First-principles data

La2CrO6 in C2/c by HSE06 => maximum directional lattice thermal conductivity κ<sub>lat</sub> at T = 300 K (BTE with HSE06 force constants) 2.30 W/(m·K)
monoclinic Rh<sub>5</sub>B<sub>2</sub> in C2/c by r2SCAN => bulk elastic modulus 272 GPa
rhombohedral CaGeTe<sub>2</sub> in R-3m by r2SCAN+rVV10 => ρ 5.20 g cm⁻³, energy above the convex hull of competing phases 101 meV/atom, cohesive energy E<sub>c</sub> 3.70 eV/atom
tetragonal Tc<sub>2</sub>Al in I4/mmm, wavelength: 350, thickness: 10 by PBEsol => b* -8, CIELAB chroma C*<sub>ab</sub> 8, fraction of incident solar radiation absorbed by a flat surface 44 %, visible light transmittance of a film 10 nm thick 12 %, bandwidth of hyperbolic dispersion 0.00 eV, absolute reflectance anisotropy between polarizations at 350 nm 10 points